GGA-PBEsol predicts that rhombohedral B5PAsSb3 (space group R3m) has a cell volume per atom of 15.7 Å3/atom. HISS+SOC predicts that cubic MgIn2ZnF6 (magnesium indium zinc fluoride) (space group Fm-3m) has a directional harmonic mean hole mass ⟨1/mh*⟩⁻¹ of 1.327 mₑ, a modulus of rigidity (Hill average) of 33.31 GPa, an E_Hill of 87.58 GPa, a C11 of 115.2 GPa, a C12 of 60.51 GPa and a C44 of 38.02 GPa.